{"compound": "chalcopyrite As2GeMg", "method": "DFT-LDA", "atomic volume [Å^3/atom]": 24.2}
{"compound": "AgBi2CuIn2", "space_group": "F222", "method": "MS0", "atomic volume [Å^3/atom]": 22.8}